First-principles data

compound; space group; theory; result
CoAl2O4; Fd-3m; r2SCAN+U; "ε at σ_max in tension 24 %; [100] ideal tensile strength 26.6 GPa"
Al2 Be1 N4 Si1; No. 7; the RPA on formation and cohesion (on r2SCAN's orbitals); "formation energy E_f at the RPA level -1.46 eV/atom; cohesive energy in the random-phase approximation 5.61 eV/atom"